Calculations on MnRh3Pt (space group P21/m) with r²SCAN yield a DOS at the Fermi level (SOC included) of 1.10 per eV per atom and a cohesive energy including spin-orbit coupling of 5.05 eV atom⁻¹.
With r2SCAN+U, we obtain for BiNiTeO6 (space group P-31c, No. 163) a number of electrons in occupied 6s states per Bi atom of 1.8, a centroid of the occupied Bi 6s PDOS (E_F = 0) of -8.39 eV, a number of electrons in occupied 6p states per Bi atom of 1.2, a centroid of the occupied Bi 6p PDOS (E_F = 0) of -4.61 eV, a number of electrons in occupied 3d states per Ni atom of 8.1 and a centroid of the occupied Ni 3d PDOS (E_F = 0) of -3.13 eV.
Calculations on the calcium chromium nitride Ca7CrN6 (space group Pbcn, No. 60) with r²SCAN yield a density of states effective mass for electrons of 4.5 m_e, an effective density of states for electrons at T = 300 K of 2.4e+20 cm^-3, an energy separation to the next conduction band of the same spin of 0.00 eV, an effective hole mass of 2.6 m_e, a hole density-of-states effective mass of 2.7 m_e and an effective density of states at the valence band edge at 300 K of 1.1e+20 cm^-3.
With r2SCAN+rVV10, we obtain for tetragonal Rb2TeI6 (space group P4/mnc, No. 128) a m_h* (ab plane) of 0.62 m_e and a m_h* (∥ c) of 28 m_e.
With HSE06, we obtain for the potassium lanthanum actinium telluride K3La2AcTe6 (space group C2/m, No. 12) a calculated lowest direct bandgap of 2.63 eV, a calculated band gap including spin-orbit coupling of 2.00 eV and a calculated minimum vertical band gap in the presence of SOC of 2.49 eV.
With r2SCAN+rVV10, we obtain for Ge2As2Se5 (space group P-3m1, No. 164) a V_zz(Ge) of 0.122 ×10²¹ V/m², a (V_xx − V_yy)/V_zz at the Ge site of 0.00, a size of the Ge NMR quadrupolar coupling C_Q of 0.577 MHz, a highest Ge NQR frequency of 0.096 MHz, a V_zz(As) of -1.57 ×10²¹ V/m² and a (V_xx − V_yy)/V_zz at the As site of 0.00.
Calculations on Ag2Mn(BO3)2 (space group R-3, No. 148) with r2SCAN+U yield a stiffness matrix element C15 of 2.3 GPa.
Calculations on Ba2Pd intermetallic (space group P63mc, No. 186) with r2SCAN+rVV10 yield a formation enthalpy of -0.41 eV atom⁻¹.
Calculations on C6H6AgNO3S (space group P21/c) with r2SCAN+rVV10 shifted to the HSE06 gap yield a static refractive index n(0) of 1.81, an optical permittivity ε_opt of 3.27, a refractive index at 589 nm of 1.85, a birefringence Δn at long wavelengths of 0.270, a birefringence at a wavelength of 589 nm of 0.318 and an Abbe value of 24.
With r²SCAN, we obtain for BaCu2Au3 intermetallic (space group P6/mmm, No. 191) a V_zz(Ba) of 12.7 ×10²¹ V/m², a (V_xx − V_yy)/V_zz at the Ba site of 0.00, a size of the Ba NMR quadrupolar coupling C_Q of 72.7 MHz, a highest Ba NQR frequency of 36.3 MHz, a V_zz(Cu) of -2.53 ×10²¹ V/m² and a (V_xx − V_yy)/V_zz at the Cu site of 0.00.
Calculations on the 237Np Mössbauer spectrum of Rb4PaNp3Te8 (space group R-3m) with r2SCAN+rVV10 yield a δ(Np) relative to NpAl2 of 25 mm/s.
With r2SCAN+U, we obtain for the magnesium manganese fluoride Mg2MnF6 (space group P42/mnm, No. 136) a density of states effective mass for electrons of 0.34 m_e, an effective density of states for electrons at T = 300 K of 4.9e+18 cm^-3, an energy separation to the next conduction band of the same spin of 1.70 eV, an opposite-spin CB edge relative to the overall CB minimum of 0.49 eV, an effective hole mass of 3.8 m_e and a hole density-of-states effective mass of 14 m_e.
Calculations on the sodium yttrium neptunium selenide Na2YNpSe4 (space group P2/m, No. 10) with r2SCAN+rVV10 shifted to the HSE06 gap yield a n (λ = 589 nm, E nearly ⊥ ab) of 2.37, an index of refraction for b-polarized light (589 nm) of 2.58 and a refractive index n at 3° from [100] (λ = 589 nm) of 2.90.
Calculations on Ca3Cu8Ga intermetallic (space group R3m, No. 160) with r²SCAN yield a reflectance (λ = 450 nm) of 54 %, a reflectance (λ = 550 nm) of 58 %, a reflectance (λ = 633 nm) of 65 % and a reflectance (λ = 650 nm) of 65 %.
With r²SCAN, we obtain for the strontium palladium phosphide SrPd8P2 (space group C2/m, No. 12) a plasma energy ħω_p of 3.78 eV, an rms Fermi velocity ⟨v_F²⟩^(1/2) of 5.01 ×10⁵ m/s, an electrical resistivity times electron MFP of 18.2 ×10⁻¹⁶ Ω m², a plasma frequency along the direction where it is lowest of 2.89 eV, a ħω_p (max) of 4.43 eV and a ρλ along the most favorable axis of 14.3 ×10⁻¹⁶ Ω m².
Calculations on Ag2Cu3F8 (space group P-1) with r2SCAN+U yield a mean atomic volume of 13.6 Å3/atom.
With r2SCAN shifted to the HSE06 gap, we obtain for the barium calcium zirconium oxide BaCaZr2O6 (space group Cmmm, No. 65) a static refractive index n(0) of 2.01, an optical permittivity ε_opt of 4.06, a refractive index at 589 nm of 2.05, a birefringence Δn at long wavelengths of 0.021, a birefringence at a wavelength of 589 nm of 0.022 and an Abbe value of 36.
With r2SCAN+U+rVV10, we obtain for TlWBr3Cl3 (space group Cm, No. 8) a NN W–Cl separation of 2.31 Å, a NN W–Br separation of 2.45 Å and a NN Tl–Cl separation of 3.35 Å.
With r²SCAN, we obtain for the copper gallium chromium selenide Cu3Ga2Cr12Se24 (space group I-4m2, No. 119) a NN Cu–Se separation of 2.38 Å, a NN Ga–Se separation of 2.41 Å and a NN Cr–Se separation of 2.47 Å.
With r²SCAN, we obtain for Ba2Pt2In3Sn intermetallic (space group Cm, No. 8) a Ba 5d PDOS at E_F (states/eV/Ba atom) of 0.51, a Pt 5d PDOS at E_F (states/eV/Pt atom) of 0.25, an In 5s PDOS at E_F (states/eV/In atom) of 0.067, an In 5p PDOS at E_F (states/eV/In atom) of 0.49, a Sn 5s PDOS at E_F (states/eV/Sn atom) of 0.052 and a Sn 5p PDOS at E_F (states/eV/Sn atom) of 0.51.
With r²SCAN, we obtain for ScTiAg4Al2 intermetallic (space group P4/mmm, No. 123) an average partial charge on scandium by Bader partitioning of 1.55 e, an average partial charge on titanium by Bader partitioning of 1.38 e, an average partial charge on silver by Bader partitioning of -1.14 e and an average partial charge on aluminum by Bader partitioning of 0.82 e.
With r²SCAN, we obtain for Ca (space group Im-3m) (remark: elastically unstable) a density of 1.54 g/cm3. Measurements on Ca (Im-3m) find a density of 1.52 g/cm³ (bcc, 753 K).
Calculations on CaMoSbO6 (space group C2/c, No. 15) with r2SCAN+U yield a calculated VBM–CBM gap of 1.40 eV.
With r2SCAN+U, we obtain for MgVAs2O7 (space group P21/c, No. 14) an effective hole mass along a direction 12° from the a axis of 8.6 m_e, a hole effective mass m_h* at 12° from the (001) normal of 26 m_e and a m_h* along b of 27 m_e.